{"compound": "Cd2MnO4", "space_group": "Fmmm", "method": "PBE", "net magnetic moment [μB per atom]": 0.00}
{"compound": "orthorhombic ZrNb2TaSi8", "space_group": "C222", "system": "biaxial ε∥ = +1.2%, (001) plane", "method": "r2SCAN", "lattice constant a [Å]": 4.920, "lattice constant b [Å]": 8.825, "lattice constant c [Å]": 8.449, "density [g/cm³]": 6.180, "mean distance to the nearest neighbour [Å]": 2.591, "shortest distance from Zr to its first shell of neighbours [Å]": 2.660}